Computed values

According to PBE, hexagonal YCo<sub>3</sub>Ga<sub>2</sub> [P6/mmm] has a magnetization M of 0.17 μB/atom. According to LAK, tetragonal EuGaAl<sub>3</sub> [I-4m2] (biaxial ε<sub>∥</sub> = +2%, (001) plane) has a magnetization M of 1.38 μB/atom. At the PBE level, rhombohedral Co<sub>2</sub>PBr [R3m] shows a magnetization M of 0.44 μB/atom. According to PW91, a nanosheet of ordered TiCl<sub>1.5</sub>Br<sub>1.5</sub> (+2% equibiaxial in-plane strain) has a magnetization M of 0.25 μB/atom. According to WC, CoAg [R-3m] (spins alternating (0001) planes) has a magnetization M of 0.00 μB/atom. According to LDA (VWN), trigonal nickel bromide (NiBr<sub>2</sub>) [P-3m1] (initial structure: 1T (octahedral)) has a magnetization M of 0.67 μB/atom. At the LAK level, Ce2YScO6 [P3m1] (at 8 GPa) shows a magnetization M of 0.20 μB/atom. According to PBEsol, orthorhombic SrEu [Cmmm] (shear strain of +3% between the [010] and [001] directions) has a magnetization M of 0.00 μB/atom. According to SCAN, VFe2Si [Fm-3m] has a magnetization M of 0.23 μB/atom. According to PBE, orthorhombic CoAg<sub>2</sub>Cu [Ama2] has a magnetization M of 0.37 μB/atom. At the PBE level, tetragonal Co<sub>3</sub>Ni<sub>3</sub>Cd<sub>2</sub>C<sub>2</sub> [P4mm] (biaxial ε<sub>∥</sub> = +0.5%, (110) plane) shows a magnetization M of 0.10 μB/atom. Experiment gives Fe (Im-3m) a saturation moment per atom of 2.18 μB (derived from measured magnetisation and density). At the PBEsol level, bcc iron shows a magnetization M of 2.14 μB/atom.